Simulation summary

## 180° domain wall on (010) in ferroelectric orthorhombic Pca2_1 HfO<sub>2</sub> with Al substituted for Hf at the wall, with the tetragonal pattern reversed and the polar layers in register, which is locally Pbca, charge -1, defect at (0, 0, 0) of the non-polar parent's cell, one defect per 53 Å² of wall, wall moving with oxygen staying in its cation tetrahedron
HSE06 on r²SCAN+rVV10 geometries results
remark: not checked against measurements; uncorrected for its images' field, which can attract the wall
energy barrier for the DW to step through the point defect, easy direction of motion: 1.525 eV
domain-wall step barrier through the defect, harder direction: 1.784 eV
overall migration barrier of the domain wall past the defect in the easier direction: 1.945 eV
overall activation energy for the domain wall to cross the defect, harder direction: 1.945 eV

## dissociative attachment of a free electron to ZnF<sub>2</sub> (gas phase, products ZnF⁻ and F)
B2GP-PLYP-D3(BJ)//ωB97X-D3(BJ) results
remark: not checked against measurements
thermodynamic threshold (T = 0 K): 3.18 eV

## H interstitial in amorphous Ga-Zn-O (Ga:Zn = 1:1), 162-atom supercell, sample 3
DD-PBE0 + transition-state theory with r²SCAN prefactors results
remark: a learned potential made the glass; the activation energy is too high, to judge by measurements; the highest saddle's energy is only estimated
log10 of the defect diffusion coefficient in cm²/s for charge state +1 at 100 °C: -18.7
log10 of the defect diffusion coefficient in cm²/s for charge state +1 at 200 °C: -14.8
log10 of the defect diffusion coefficient in cm²/s for charge state +1 at 300 °C: -12.3
log10 of the defect diffusion coefficient in cm²/s for charge state +1 at 400 °C: -10.5

## N-decorated O vacancy near the interface of amorphous HfO<sub>2</sub> on amorphous InGa<sub>3</sub>Zn<sub>2</sub>O<sub>8</sub>, 0.1 Å into the a-HfO<sub>2</sub> from interface 2
HISS results
remark: one site in one model; includes a wider rearrangement of the stack; its depth differs with its charge; the same calculation in HSE06 missed its lab check
thermodynamic charge-state transition energy (+4/+1) measured from the valence band top of amorphous InGa<sub>3</sub>Zn<sub>2</sub>O<sub>8</sub>: 2.54 eV

## ZnInGaO<sub>4</sub> (space group R3m), Ti at the Ga position (Ti<sub>Ga</sub>), orientationally averaged, ordered configuration, +1 charge state, without scattering by free carriers
PBEsol (partly with r²SCAN force constants) + T-matrix and Boltzmann transport results
remark: the same calculation in r2SCAN missed its lab check on dopants that give free carriers; the defect's scattering is probably a little low; the real, disordered material conducts heat much less well
critical defect concentration for a 10% drop in κ<sub>L</sub> at 300 K: 4e+20 per cm³

## Ar/1H-MoS<sub>2</sub> (one Ar atom, pristine free-standing monolayer), at the penetration transition state
r²SCAN+rVV10 results
highest harmonic wavenumber of the guest with the sheet frozen: 484 cm-1
ω<sub>harm</sub> of the guest (2nd highest mode, fixed sheet): 481 cm-1
real wavenumber along the path with the sheet held still: 221 cm-1

## Ti(N(CH3)2)3(NH2)Cp adsorbed on N/Ti-terminated TiN(100)
RPBE//rev-vdW-DF2 results
remark: the same calculation in rev-vdW-DF2 missed its lab check; some starts fell apart, so it may be short-lived
E<sub>form</sub> using solid Ti and CH<sub>4</sub>, NH<sub>3</sub> and H<sub>2</sub> gases as references: 13.43 eV

## free-standing (011) slab of monoclinic (P21/c) Hf<sub>0.5</sub>Zr<sub>0.5</sub>O<sub>2</sub> with 5 cation layers, alternating Hf/Zr atomic layers, clean surfaces
r²SCAN+rVV10 results
remark: not checked against measurements
avg. bond length (cation layer no. 1 from the higher-vacuum-level surface): 2.056 Å
avg. bond length (cation layer no. 2 from the higher-vacuum-level surface): 2.118 Å
avg. bond length (cation layer no. 3 from the higher-vacuum-level surface): 2.132 Å
avg. bond length (cation layer no. 4 from the higher-vacuum-level surface): 2.132 Å
avg. bond length (cation layer no. 5 from the higher-vacuum-level surface): 2.070 Å

## N<sub>2</sub>H<sub>4</sub>* dissociation to 2 NH<sub>2</sub>* on the Mo(110) surface covered with 2.7 CH<sub>2</sub>CHCH<sub>2</sub> per nm², A = 1.12 nm²
r²SCAN+rVV10//rev-vdW-DF2 results
remark: the same calculation in rev-vdW-DF2 missed its lab check on clean surfaces' barriers
E<sub>a</sub> from the adsorbed reactant: 0.22 eV
reverse E<sub>a</sub> relative to isolated adsorbed products: 3.41 eV
transition-state destabilisation relative to the clean surface, both energies referenced to the gas (positive = less stable): 0.53 eV

## fluorinated α-Al2O3(0001), with 5.1 terminal F and 5.1 bridging F per nm², etch step *AlF2 + HF(g) → *AlF2-F + H (on 1 O) (HF splitting its H-F bond), in-plane cell area of 1.37 nm²
HSE06-D3(BJ)//r²SCAN+rVV10 results
remark: not checked against measurements; other bonds change too; the product isn't quite the equation's
relative energy of the product (separated reactants = 0): -0.33 eV

## amorphous SiO2 with 4.1 OH per nm², isopropoxodimethylaluminium adsorbed on a full inhibitor layer of acetic acid (bound by AcOH + OH* → C2H3O2* + H2O; 3.4 per nm²), less one molecule per cell,, 1.45 nm² cell
ωB97M-V//r²SCAN+rVV10 results
remark: not checked against measurements; one patch of a glass that a learned potential made; the slab has a lower form
energy change on adsorption of the intact molecule (negative if bound): -1.43 eV

## AlN, Pb at the Al position (Pb<sub>Al</sub>), q = +1
r²SCAN + T-matrix results
remark: not checked against measurements; the defect's scattering is probably a little low; a weak resonance can come from the cell's size
phonon-scattering resonance frequency f<sub>res</sub>: 2.9 THz